{"formula": "rhombohedral MgCaO₂", "sg": "R3̄m", "case": "temperature: 300, mass of: Mg, mass: 50.9", "xc": "Boltzmann equation in r²SCAN+U, with Mg's mass set to 50.9", "κl,avg (300 K, BTE, r2SCAN+U, mass of one element modified) [W/(m K)]": 10.54, "κL along the highest-κL direction with one element's mass modified (BTE, r²SCAN+U, 300 K) [W/(m K)]": 10.73, "minimum over directions of the lattice thermal conductivity κl at 300 K from r2SCAN+U Boltzmann transport with mass substitution on one element [W/(m K)]": 10.18, "κL,max/κL,min at 300 K with the mass of one element modified (r²SCAN+U, BTE)": 1.05, "average isotopically pure lattice thermal conductivity at 300 K (BTE, r2SCAN+U, atomic mass of one element modified) [W/(m K)]": 10.80, "average frequency-normalised phonon broadening at 300 K from Boltzmann transport in r2SCAN+U with a modified mass for one element [%]": 2.65}
{"formula": "monoclinic CdHg₂Te₃", "sg": "Cc", "xc": "an independent-particle absorption spectrum (r²SCAN, shifted to HSE06's gap)", "theoretical offset of the absorption edge above Eg [eV]": 0.04, "589 nm birefringence": 0.060, "RI at 589 nm": 3.52}